DFT results

In_Ge in orthorhombic GeSi7 (Amm2, orthorhombic) (substitution level 1/4) was studied in DFT (LDA) (remark: doubtful: it includes the strain energy of another functional's geometry), where its substitutional energy equals 1.15 eV.
Within DFT-r2SCAN, O substituting for N (next to 2 Hf and 4 Zr) in Hf3ZrN4 (P4/mmm) (1 in 16) is found to have a substitutional energy of -1.16 eV.
Within DFT-PBEsol, Zr substituting for Ge in a sheet of GeSe2 (1 in 12) is found to have a substitutional energy of -2.92 eV.
Ag_Li in hexagonal LiHg3 (P6_3/mmc, hexagonal) (+1.2% biaxial strain in the (0001) plane, 1/6 doping) was studied in PET-MAD-S 1.6 (machine-learned potential), where its substitutional energy equals 1.16 eV.
Within AM05, C_N in rhombohedral ScAlN2 (R-3m, rhombohedral) (substitution level 1/14) (remark: doubtful: it includes the strain energy of another functional's geometry) is found to have a substitutional energy of 4.49 eV.
Within PET-OMat-S+D3(BJ) (machine-learned potential), Nb_W in hexagonal WMoS4 (P-6m2, hexagonal) (substitution level 1/4) is found to have a substitutional energy of -0.76 eV.
Within DFT-PBEsol, Sb substituting for Te (site 4 of 5) in CdHg4Te5 (Cm) (1 in 15) is found to have a substitutional energy of 0.77 eV.
Bi_Se in trigonal ZrHfS3Se (P3m1, trigonal) (substitution level 1/4) was studied in DFT-r2SCAN (remark: doubtful: it includes the strain energy of another functional's geometry), where its substitutional energy equals 2.81 eV.
Within DFT-PBEsol, Cu_Na in tetragonal KNa2BN2 (I4/mmm, tetragonal) (substitution level 1/10) is found to have a substitutional energy of 1.16 eV.
Within PBEsol+D3, Cd_Al (site 3 of 4) in kyanite (Al2SiO5) (substitution level 1/8) (remark: doubtful: it includes the strain energy of another functional's geometry) is found to have a substitutional energy of 7.73 eV.
Cd substituting for Ga (site 3 of 3) in Ga3AlAs2P2 (P1) (1 in 12) was studied in DFT (LDA) (remark: doubtful: it includes the strain energy of another functional's geometry), where its substitutional energy equals 1.43 eV.
In_Sn in trigonal SnSiGe2 (P3m1, trigonal) (substitution level 1/9) was studied in MACE-MPA-0 (machine-learned potential), where its substitutional energy equals 0.27 eV.
P_S in rhombohedral MgCdSSe (R3m, rhombohedral) (substitution level 1/7) was studied in PET-OMat-S (machine-learned potential), where its substitutional energy equals 2.12 eV.
Within DFT (LDA), Bi_Sb in monoclinic Ga4Al2As5Sb (Pm, monoclinic) (substitution level 1/4) (remark: doubtful: it includes the strain energy of another functional's geometry) is found to have a substitutional energy of 0.57 eV.
Within DFT-r2SCAN, P_Ge (next to 3 Ge and 1 Si) in monoclinic Ge2Si3 (C2/m, monoclinic) (substitution level 1/12) is found to have a substitutional energy of 0.49 eV.
V substituting for W (next to 6 Se) in WSSe (P-6m2) (1 in 12) was studied in PBE+D3(BJ), where its substitutional energy equals -0.28 eV.
Within DFT-PBE, Ga substituting for Ge in GeHfO4 (P63mc) (1 in 6) is found to have a substitutional energy of 2.23 eV.
Cl_Se (site 1 of 3) in trigonal SnPtSSe3 (P3m1, trigonal) (substitution level 1/12) was studied in rev-vdW-DF2 (remark: doubtful: it includes the strain energy of another functional's geometry), where its substitutional energy equals 0.24 eV.
Cd substituting for Mg in Mg2Sc (P63/mmc) (1 in 16) was studied in DFT-PBEsol, where its substitutional energy equals -0.35 eV.
Within DFT-PBEsol, Al substituting for Ge in Cu3Ge (P-6m2) (1 in 9) is found to have a substitutional energy of -0.73 eV.
Al_Hg (next to 1 Se and 5 Te) in monoclinic SnHgSeTe (Pm, monoclinic) (doped at 1 in 8, biaxially strained by -1.6% in the (100) plane (tetragonal {100})) was studied in DFT (LDA) (remark: doubtful), where its substitutional energy equals -0.57 eV.
Te_As (site 1 of 2) in orthorhombic In4PAs3 (Pmm2, orthorhombic) (substitution level 1/12) was studied in PET-OMAD-S (machine-learned potential), where its substitutional energy equals -0.12 eV.
Ge_Ga in trigonal ScInGa2O6 (P-3m1, trigonal) (substitution level 1/6) was studied in DFT-r2SCAN (remark: doubtful: it includes the strain energy of another functional's geometry), where its substitutional energy equals 2.31 eV.
Within DFT-PBE, Ga_Si in B20 cobalt monosilicide (P2_13, cubic) (substitution level 1/16) is found to have a substitutional energy of 0.83 eV.